Calculated properties

With HSE06+D3, we obtain for Sb<sub>3</sub>AsSe<sub>6</sub> (P2<sub>1</sub>/m, no. 11) an average interlayer spacing of 11.36 Å.